GeLa3SSe in No. 5; GGA-PBEsol; density of states within about 0.4 eV of the Fermi level: 0.386 states/eV per atom; highest zone-centre vibration of the computed cell: 225.6 cm⁻¹; energy of mixing from La3GeSe2 and La3GeS2 in the Immm structure: 4.501 meV/atom
CHfInTi2 in No. 123; r²SCAN; density of states within about 0.4 eV of the Fermi level: 0.695 states/eV per atom
GeN2Ti3 in No. 194; HSE; density of states within about 0.4 eV of the Fermi level: 0.340 states/eV per atom
Ca2Cu2AsBi in Amm2; r²SCAN; density of states within about 0.4 eV of the Fermi level: 0.219 states/eV per atom; highest zone-centre vibration of the computed cell: 225.2 cm⁻¹